Simulation summary

crystal & case & functional & remark & energy relative to bulk rutile (P42/mnm) [meV per cation] & ΔE_bulk of the parent crystal vs. rutile (P42/mnm) [meV per cation] \\
\hline
3-cation-layer unsupported (101) slab of anatase TiO₂ (space group I41/amd) & without adsorbed species & r²SCAN on r²SCAN+rVV10 geometries & not checked against measurements; these methods wrongly put other TiO2 phases below rutile & 218.0 & -42.5 \\